Computed values

Calculations on rhombohedral Sr4As2BrI in R-3m, rhombohedral with DFT-r2SCAN yield a static dielectric constant of 11.2.
Calculations on tetragonal Zn2CuMg in I4/mmm, tetragonal with DFT-PBEsol yield a bulk modulus of 86 GPa.
Calculations on hexagonal AuNb4SiC2 in P-6m2, hexagonal with DFT-PBEsol yield a volume of 14.2 Å³/atom.
Calculations on CdHf3N4 in Pm-3m with DFT (LDA) yield a density of states within about 0.2 eV of the Fermi level of 0.160 states/eV per atom.
Calculations on rhombohedral YCsTe2 in R3m, rhombohedral with DFT-PBEsol yield a volume of 38.0 Å³/atom.
With GFN1-xTB (tight binding), we obtain for tetragonal Ga5N4Sb in I-4m2, tetragonal an elastic constant C11 of 95.48 GPa, an elastic constant C12 of 73.03 GPa, an elastic constant C13 of 82.80 GPa, an elastic constant C33 of 140.2 GPa and an elastic constant C44 of -865.1 GPa.
Calculations on tetragonal CSi9 in I-4, tetragonal with PET-OMAD-S (machine-learned potential) yield a shear modulus (Hill average) of 65.31 GPa, a Young's modulus (Hill average) of 162.2 GPa, an elastic constant C11 of 176.8 GPa, an elastic constant C12 of 63.73 GPa, an elastic constant C13 of 71.84 GPa and an elastic constant C33 of 173.9 GPa.
With DFT-HSE06, we obtain for tetragonal SnCuZr2 in P4/mmm, tetragonal a density of states within about 0.2 eV of the Fermi level of 0.657 states/eV per atom, a mean Fermi velocity of 3.851 10⁵ m/s, a shear modulus (Hill average) of 39.73 GPa, a Young's modulus (Hill average) of 106.4 GPa, an elastic constant C11 of 143.1 GPa and an elastic constant C12 of 83.04 GPa.
Calculations on CsI2 in C2/m (+1% biaxial strain in the (100) plane) with DFT-PBEsol yield a theoretical smallest direct gap of 1.733 eV.
Calculations on triclinic Al2IClBr4 in P1, triclinic with r²SCAN+D3(BJ) yield a volume of 28.2 Å³/atom.
Calculations on hexagonal AlScCO in P6_3mc, hexagonal (uniaxial strain ∥ [1-100]: +1.6%) with WC yield a theoretical smallest direct gap of 2.198 eV.
Calculations on L10 FeNi in P4/mmm, tetragonal (+1.5% equibiaxial strain in (110), other strain components zero) with DFT-HSE06 (remark: doubtful: it relaxed to a cell whose proportions differ from the given one's by over 8%) yield a lowest optical phonon at the zone centre (negative if imaginary) of 202.4 cm⁻¹.